With r2SCAN+rVV10 shifted to the HSE06 gap, we obtain for C$_{4}$H$_{10}$Cl$_{3}$N$_{2}$O$_{2}$U (P$\bar{1}$, no. 2) a principal refractive index at 589 nm (32° from a) of 1.61, a 589 nm refractive index for polarization 40° off the c-axis of 1.70 and a refractive index n at 25° from [010] (λ = 589 nm) of 1.80.